rev-vdW-DF2//r2SCAN+rVV10 run on TiCl4 adsorbed on a free monolayer of MoS2, with one top S in 16 missing, coverage 0.72 per nm², intact (remark: not checked against measurements) finished: binding energy to the surface (negative if bound) = -0.45 eV
rev-vdW-DF2 run on H2Se on Ru(0001)-(1×1)-H with H in fcc hollow sites, molecular adsorbate, areal density 0.99 nm⁻² (remark: not checked against measurements) finished: binding energy to the surface (negative if bound) = -0.20 eV
ωB97M-V//r2SCAN+rVV10 run on N2 on amorphous SiO2 with 4.1 OH/nm², molecular adsorbate, areal density 0.69 nm⁻² (remark: the same calculation in r2SCAN+rVV10 missed its lab check; one small patch, and a learned potential made the glass; the surface is metastable, as it has a lower form) finished: binding energy to the surface (negative if bound) = -0.24 eV
RPBE-D3//r2SCAN+rVV10 run on Ti(OiPr)4 adsorbed on β-Si3N4(0001) with 6.0 F and 6.0 NH per nm², molecular adsorbate, areal density 0.67 nm⁻² (remark: not checked against measurements) finished: binding energy to the surface (negative if bound) = -0.96 eV
r2SCAN+rVV10//rev-vdW-DF2 run on HI on the Al/Ni-terminated (110) surface of NiAl at an initial I coverage of 4.3 atoms nm⁻², simulation cell of 0.94 nm² in the surface plane (remark: the same calculation in rev-vdW-DF2 missed its lab check on clean surfaces) finished: ΔE_ads (negative for stable adsorption) = -0.27 eV
rev-vdW-DF2//r2SCAN+rVV10 run on (3-aminopropyl)triethoxysilane adsorbed on amorphous HfO2 with 6.7 OH per nm², molecular adsorbate, areal density 0.42 nm⁻² (remark: not checked against measurements; one small patch, and a learned potential made the glass) finished: binding energy to the surface (negative if bound) = -1.84 eV
vdW-DF2 run on HfCl4 on unpassivated, bare Rh(111), molecular adsorbate, areal density 1.01 nm⁻² (remark: the same calculation in r2SCAN+rVV10 missed its lab check) finished: binding energy to the surface (negative if bound) = -1.21 eV
RPBE-D3//r2SCAN+rVV10 run on GaMe3 adsorbed on Ge(100)-(2×1), with one OH and one H on each dimer, and every OH on the same side of the row, coverage 0.78 per nm², intact (remark: not checked against measurements; at best metastable, as a reacted form is lower in r2SCAN+rVV10) finished: binding energy to the surface (negative if bound) = -0.80 eV
ωB97M-V//r2SCAN+rVV10 run on InMe3 adsorbed on bare bixbyite Y2O3(111), molecular adsorbate, areal density 0.52 nm⁻² (remark: not checked against measurements) finished: binding energy to the surface (negative if bound) = -2.14 eV
r2SCAN+rVV10 run on F2 adsorbed on Si(100)-(2×1), with one F on each dimer atom, coverage 0.85 per nm², intact (remark: not checked against measurements; at best metastable, as a reacted form is lower in r2SCAN+rVV10) finished: binding energy to the surface (negative if bound) = -0.23 eV
vdW-DF2 run on MeCHO adsorbed on Mo(110), with half a layer of O in threefold hollows (2×1), coverage 0.89 per nm², intact (remark: not checked against measurements) finished: binding energy to the surface (negative if bound) = -0.71 eV
HSE06-D3//r2SCAN+rVV10 run on AlMe2Cl adsorbed on bare monoclinic ZrO2(-111), molecular adsorbate, areal density 0.75 nm⁻² (remark: not checked against measurements; counts from the monomer, though the vapour can be largely dimers) finished: binding energy to the surface (negative if bound) = -3.02 eV